## NbRhCoGa (110) surface (space group F4̄3m), film thickness 8.6 Å
BEEF-vdW results
remark: doubtful: it includes the strain energy of another functional's geometry
E_surf: 1.78 J/m²

## TiCo (space group Pnma), (010) surface, 6.1 Å film
DFT (PBEsol) results
E_surf: 2.58 J/m²

## ScNiGa₂ (001) surface (space group Cmcm), film thickness 12.8 Å
vdW-DF2 results
remark: doubtful: it includes the strain energy of another functional's geometry
E_surf: 1.14 J/m²

## Pb₂SnS₂Se (112̄0) surface (space group P3̄m1), film thickness 8.4 Å
SevenNet-l3i5 (machine-learned potential) results
E_surf: 0.17 J/m²